Simulation summary

PBEsol run on HgBe5S3Se3 (space group P3m1) finished: compression modulus = 79 GPa
HSE06 run on PdRhBa2 (space group No. 160) finished: calculated band gap = 0.0 eV
HSE06 run on Li2RbCsSe2 (space group No. 99) finished: lowest zone-center optical phonon frequency (negative if imaginary) = 58.84 cm-1
HSE06 run on GaCd2CuTe4 (space group No. 121) finished: calculated band gap = 1.3 eV
LDA run on AlMn2Ge (space group No. 107) finished: atomic volume = 13 Å³ per atom
PBEsol run on Ba3STe2 (space group No. 164) finished: compression modulus = 36 GPa
SCAN+rVV10 run on AgMg2InO4 (space group I-42m) finished: calculated band gap = 0.8 eV
r2SCAN run on RhAg2CsF6 (space group No. 148), uniaxial strain ∥ [11-20]: -0.8% (remark: without LO-TO splitting) finished: highest optical phonon frequency at Γ = 516 cm-1
PBEsol run on Pt4Fe (space group No. 12) finished: density of states within about 0.4 eV of the Fermi energy = 1.106 states/eV per atom, degree of spin polarisation around EF = -2.95 %, max. atomic spin moment ms = 2.952 Bohr magnetons
MS2 run on Rb2PtH4 (space group I4/mmm) finished: atomic volume = 21 Å³ per atom
revTPSS run on ordered W0.75Mo0.25 (space group No. 223) finished: formation energy from the elements = 0.1 eV per atom
PBEsol run on AlInAu2S2Se2 (space group No. 5) finished: lowest zone-center optical phonon frequency (negative if imaginary) = 18.78 cm-1, orientationally averaged electronic relative permittivity εr,∞ = 8.551, directionally averaged long-wavelength refractive index = 2.924
r2SCAN run on BiLaK2S4 (space group No. 10) finished: ρ = 4.078 g/cm³, average nearest-neighbor distance = 2.958 angstrom, lattice constant a = 7.287 angstrom, b lattice parameter = 4.215 angstrom, c-axis length = 7.739 angstrom, β (conventional cell) = 108.3 deg
HSE06 run on CsRbAuF6 (space group Cm) finished: formation energy from the elements = -1.8 eV per atom
MACE-MPA-0 (machine-learned potential) run on AlYO3 (space group No. 156), biaxial ε∥ = -2%, (0001) plane finished: ΔE vs. the undeformed cell = 11.64 meV per atom, average in-plane stress (tensile positive) = -7.319 GPa
PBEsol+DMFT run on Ti2CN (space group P3m1) finished: largest paramagnetic-state d-shell local moment at long times = 0.091 Bohr magnetons, largest unscreened (instantaneous) d-shell local moment = 1.503 Bohr magnetons, quasiparticle mass enhancement 1/Z = 1.129